{"compound": "Sc-Nb-Zn compound ScNb2Zn2", "space_group": "No. 139", "method": "r2SCAN", "volumetric mass density [g cm⁻³]": 6.79, "E_hull (compound itself excluded from the hull) [meV per atom]": 143, "cohesive energy [eV/atom]": 4.07, "density of states at the Fermi energy [per eV per atom]": 0.95}
{"compound": "Na2Sr2Hg", "space_group": "P4/mmm", "method": "PBEsol", "volumetric mass density [g cm⁻³]": 3.81, "density of states at the Fermi energy [per eV per atom]": 0.63}
{"compound": "calcium copper phosphide CaCuP", "space_group": "No. 194", "method": "r2SCAN", "volumetric mass density [g cm⁻³]": 4.07, "E_hull (compound itself excluded from the hull) [meV per atom]": -131, "cohesive energy [eV/atom]": 4.12, "density of states at the Fermi energy [per eV per atom]": 0.04}
{"compound": "ZnInGaTe4", "space_group": "I-4", "method": "r2SCAN+rVV10", "volumetric mass density [g cm⁻³]": 5.64, "cohesive energy [eV/atom]": 2.94}
{"compound": "La17Sc15O48", "space_group": "P-1", "method": "r2SCAN", "volumetric mass density [g cm⁻³]": 5.82, "E_hull (compound itself excluded from the hull) [meV per atom]": 20, "cohesive energy [eV/atom]": 7.10}
{"compound": "Mg2Zn3Si4P9", "space_group": "C2", "method": "r2SCAN", "volumetric mass density [g cm⁻³]": 2.96, "cohesive energy [eV/atom]": 3.56, "density of states at the Fermi energy [per eV per atom]": 0.198}
{"compound": "La-Pd compound La3Pd4", "space_group": "No. 148", "method": "r2SCAN", "volumetric mass density [g cm⁻³]": 8.50, "E_hull (compound itself excluded from the hull) [meV per atom]": 8, "cohesive energy [eV/atom]": 4.88, "density of states at the Fermi energy [per eV per atom]": 0.60}
{"compound": "calcium cobalt platinum oxide CaCo2PtO6", "space_group": "No. 12", "method": "r2SCAN", "volumetric mass density [g cm⁻³]": 6.30, "E_hull (compound itself excluded from the hull) [meV per atom]": 12, "cohesive energy [eV/atom]": 4.98}
{"compound": "PbHgSb2Te4", "space_group": "R-3m", "method": "r2SCAN+rVV10", "volumetric mass density [g cm⁻³]": 7.54, "cohesive energy [eV/atom]": 2.60, "density of states at the Fermi energy [per eV per atom]": 0.012}
{"compound": "lithium calcium nickel nitride LiCa2NiN2", "space_group": "No. 47", "method": "r2SCAN", "volumetric mass density [g cm⁻³]": 3.18, "cohesive energy [eV/atom]": 4.10, "density of states at the Fermi energy [per eV per atom]": 0.205}
{"compound": "MgP2O6", "space_group": "No. 96", "method": "r2SCAN", "volumetric mass density [g cm⁻³]": 2.44, "cohesive energy [eV/atom]": 5.39, "measured": "MgP2O6 (amorphous): density = 2.43 g/cm³ (melt-quenched glass)"}
{"compound": "Cd2P3Cl", "space_group": "No. 15", "method": "r2SCAN+rVV10", "volumetric mass density [g cm⁻³]": 4.40, "E_hull (compound itself excluded from the hull) [meV per atom]": -8, "cohesive energy [eV/atom]": 2.93}
{"compound": "Mg-Hf-Ti-Rh compound Mg4Hf3TiRh8", "space_group": "No. 221", "method": "PBEsol", "volumetric mass density [g cm⁻³]": 10.21, "density of states at the Fermi energy [per eV per atom]": 0.21}
{"compound": "mercury indium oxide HgIn2O4", "space_group": "No. 227", "method": "r2SCAN", "volumetric mass density [g cm⁻³]": 8.21, "E_hull (compound itself excluded from the hull) [meV per atom]": 23, "cohesive energy [eV/atom]": 3.79}
{"compound": "LaWN3", "space_group": "R3c", "method": "r2SCAN", "volumetric mass density [g cm⁻³]": 9.34, "cohesive energy [eV/atom]": 6.47}
{"compound": "RbNbOCl4", "space_group": "No. 5", "method": "r2SCAN+rVV10", "volumetric mass density [g cm⁻³]": 3.25, "E_hull (compound itself excluded from the hull) [meV per atom]": 2, "cohesive energy [eV/atom]": 4.36}